When the aqueous ligand substitution [WF₅(H₂O)] + F⁻ → [WF₆]⁻ + H₂O is calculated with ωB97M-V/SMD//B3LYP-D4 with no outer waters (remark: this method missed its lab check; the method's mean absolute error on like measurements is 8.1 log units), the log10 of the binding constant at 25 °C is 24.1 and the standard Gibbs energy of reaction at 25 °C is -137.3 kJ/mol.

When the aqueous ligand exchange [Zn(H₂O)₆]²⁺ + I⁻ → [ZnI(H₂O)₅]⁺ + H₂O is calculated with PBE0-D3(BJ)/SMD//B3LYP-D4 with no outer waters (remark: the same calculation in ωB97M-V/SMD missed its lab check; the method's mean absolute error on like measurements is 8.8 log units), the log10 of the binding constant at 25 °C is 4.0.

When the formation of [Zn(C₃H₆NO₃)(H₂O)₄]⁺ from [Zn(H₂O)₆]²⁺ and C₃H₆NO₃⁻ with release of 2 H₂O in aqueous solution (ligand, in any protonation state: L-serinate) is calculated with DLPNO-CCSD(T)/CBS//B3LYP-D4 plus ωB97M-V/SMD solvation with no outer waters (remark: the same calculation in ωB97M-V/SMD missed its lab check; the method's mean absolute error on like measurements is 9.5 log units), the log10 of the binding constant at 25 °C is 12.9.

When the aqueous complexation reaction [Al(H₂O)₆]³⁺ + C₂H₄NO₂⁻ = [Al(C₂H₅NO₂)(OH)(H₂O)₄]²⁺ + H₂O (ligand, in any protonation state: glycinate) is calculated with LC-ωPBE-D3(BJ)/SMD//B3LYP-D4 with no outer waters (remark: the same calculation in ωB97M-V/SMD missed its lab check; the method's mean absolute error on like measurements is 8.8 log units), the log10 of the binding constant at 25 °C is 19.7.

We ran PBE0-D3(BJ)/SMD//B3LYP-D4 with no outer waters on the aqueous equilibrium [CdCl3(H2O)3]⁻ + Cl⁻ ⇌ [CdCl4]²⁻ + 3 H2O (remark: the same calculation in ωB97M-V/SMD missed its lab check; the method's mean absolute error on like measurements is 8.8 log units) and found that its log10 of the binding constant at 25 °C is 11.6.

We ran ωB97M-V/SMD//B3LYP-D4 with 12 explicit outer waters plus a DLPNO-CCSD(T) correction found without them on the aqueous equilibrium [GaF(H2O)5]²⁺ + F⁻ ⇌ [GaF2(H2O)4]⁺ + H2O (remark: the same calculation in ωB97M-V/SMD missed its lab check; the method's mean absolute error on like measurements is 2.3 log units) and found that its log10 of the binding constant at 25 °C is 3.6.

We ran DLPNO-CCSD(T)/CBS//B3LYP-D4 plus ωB97M-V/SMD solvation with no outer waters on the aqueous equilibrium [Ag(NH3)3]⁺ + NH3 ⇌ [Ag(NH3)4]⁺ (remark: the same calculation in ωB97M-V/SMD missed its lab check; the method's mean absolute error on like measurements is 9.5 log units) and found that its log10 of the binding constant at 25 °C is -2.0.

We ran ωB97M-V/SMD//B3LYP-D4 with 12 explicit outer waters plus a DLPNO-CCSD(T) correction found without them on the aqueous equilibrium [GeF3]⁻ + F⁻ ⇌ [GeF4]²⁻ (remark: the same calculation in ωB97M-V/SMD missed its lab check; the method's mean absolute error on like measurements is 2.3 log units) and found that its log10 of the binding constant at 25 °C is -6.3.